Q: What does EAM (force field) give for TaNi (P4/nmm, no. 129) (-0.75% biaxial strain in the (001) plane)?
A: The volume is 14.1 Å³/atom.